Computed values

compound & case & functional & remark & log10 of the unblocked reaction probability per gas-surface encounter at 300 °C (no blocking by the layer) \\
\hline
reaction Ru(dmpd)2* → Ru(CH3C(CH)CHC(CH2)CH3)(dmpd)* + H* on Ru(10-15) precovered with 11.8 H per nm² & 1.69 nm² cell, dmpd: 2,4-dimethylpentadienyl & harmonic transition-state theory on rev-vdW-DF2 & this method missed its lab check on clean surfaces' barriers; may be too fast, as any rise to the separated fragments isn't counted & 0.0 \\